Simulation summary

## orthorhombic Y3AlS (#62)
r2SCAN+rVV10 results
number of electrons per f.u. not assigned to any atom: 0.05

## cubic La12Ni6Ga (#204)
r2SCAN results
number of electrons per f.u. not assigned to any atom: 0.47